DFT results

| Compound | Symmetry | Functional | Elastic stiffness C11 [GPa] | Elastic stiffness C12 [GPa] | Elastic stiffness C13 [GPa] | Elastic stiffness C33 [GPa] | Elastic stiffness C44 [GPa] | Elastic stiffness C66 [GPa] |
|---|---|---|---|---|---|---|---|---|
| Ca3MgGa2 | P4/mmm, #123 | r2SCAN meta-GGA | 52.5 | 25.5 | 28.4 | 43.3 | 39.4 | 31.0 |